* amorphous SiO2 surface with OH at an areal density of 4.1 nm⁻², C atom (in a molecule with no bond to the surface; bonded to 3 H and C) of intact adsorbed Si(nPr)(OMe)3, coverage = 0.69/nm2: PBEsol ΔSCF on r²SCAN+rVV10 geometries (remark: its lab check passed, but had no case like this; one small patch, and a learned potential made the glass; the surface is metastable, as it has a lower form) C 1s binding energy (referenced to the vacuum level of the adsorbate-free surface, calibrated to one measured line) 289.42 eV
* Ru(0001) with a quarter monolayer of atomic oxygen adsorbed at hcp hollows in a (2×2) arrangement, C atom (bonded to O and 2 C) of intact adsorbed hexafluoroacetylacetone (enol), coverage = 0.99/nm2: PBEsol ΔSCF on r²SCAN+rVV10 geometries (remark: its lab check passed, but had no case like this) binding energy of the C 1s photoemission line (zero at the Fermi level, calibrated using one measured line) 285.78 eV
* clean monoclinic HfO2(-111) slab, C atom (in C2H3O2; bonded to 2 O and C) of reacted acetic acid (split into C2H3O2 (on Hf) and H (on O)), coverage = 0.76/nm2: PBEsol ΔSCF on r²SCAN+rVV10 geometries (remark: its lab check passed, but had no case like this; other products may be lower; less sure, as electrons probably drifted into a level that the hole pulls down) C 1s binding energy (referenced to the vacuum level of the adsorbate-free surface, calibrated to one measured line) 293.83 eV